Computed values

With PBEsol, we obtain for AuBS$_2$ (space group P2$_1$, #4) a formation energy of -0.16 eV/atom.
Calculations on the (100) surface plane of SrInN (strontium indium nitride) (space group P4/nmm, #129) (slab thickness = 5.8 Å) with vdW-DF2 (remark: doubtful: the gap is so narrow that the bands may be crossed or inverted) yield a calculated smallest direct gap of 0.613 eV.